Compound; Symmetry; Case; Functional; Remark; Magnetization M [μ_B/atom]
Mg2MnN3; P-1; -; HSE06 hybrid DFT; -; 0.00
LaCe2In2; Imm2; [100] axis strained uniaxially by -0.8%; DFT (PBEsol); -; 0.24
Sr8RuPtO12; R-3; -; DFT (PBEsol); -; 0.09
MnGe4S5; I4; FM; DFT (PBEsol); -; 0.50
Fe4Co4SiGe3; Cm; -; HSE06 hybrid DFT; -; 1.31
WIr2Co; I4/mmm; -; WC; -; 0.35
V3Rh3Co2; Immm; pressure: 12 GPa; DFT (PBEsol); -; 0.06
MnPt2Al; Cmmm; -; vdW-DF2; not the ground state; 1.03
MgCrF5; C2/c; -; r2SCAN meta-GGA; -; 0.43
MnFePtCo; Imm2; -2.4% uniaxial strain along [100]; r2SCAN meta-GGA; -; 0.00
zeta-MnZn13; -; -; DFT (PBEsol); -; 0.08
Sr2FeTaO6; P4/mmm; +3% biaxial strain in (001), no Poisson relaxation; HSE06 hybrid DFT; -; 0.50
VPtSe2Te2; Cm; ↑↑ spin arrangement; r²SCAN+D3(BJ); -; 0.17
NpAu2Ge2; I4/mmm; -; DFT (PBEsol); not the ground state; 0.81
SnB2VO6; R-3; [0001] axis strained uniaxially by -0.8%; r2SCAN meta-GGA; -; 0.10
Co6PtNi; C2/m; [100] axis strained uniaxially by +2.4%; HISS; -; 1.61
SrSn2NiF8; P2/m; -; SOGGA; -; 0.17
GdPdAl; P-62m; -; r2SCAN meta-GGA; -; 2.48
LaCoSb2; P4/nmm; -; DFT (PBEsol); -; 0.20
Sc2MnFeIr2Al2; P-4m2; -; rVV10; -; 0.37
thallium cobalt trichloride; P63/mmc; up-down-up-down spin configuration; PBEsol+SOC; -; 0.00
Na2US3; C2/m; -; HSE06 hybrid DFT; -; 0.33
Ni5Ag4; I4/mmm; -; DFT-LDA; -; 0.21
Co3Pt2Fe3; R-3m; -; DFT-LDA; -; 1.78
Ru4Ag2CuNi5; Cm; Cm ordering, 22% unlike pairs; r2SCAN meta-GGA; -; 0.93
2H-vanadium(IV) telluride; -; in the TaTe2 lattice; r²SCAN-L; -; 0.34
Cr3As2O8; P-1; on the lattice of Cu3As2O8; DFT (PBEsol); -; 0.92
MnCu2Ga; P4/mmm; -; LDA+SOC; not the ground state; 0.65
AgTlCoCl4; I-4; spiral magnetic structure, 120° turn angle; DFT (PBEsol); -; 0.00
TiFe4In; F-43m; -; r2SCAN meta-GGA; doubtful; 1.28
iron(II) diphosphate; C2/m; [010] axis strained uniaxially by +1%; HSE06 hybrid DFT; -; 0.73
Mn7Ni; Pmmm; -; r2SCAN meta-GGA; doubtful; 0.34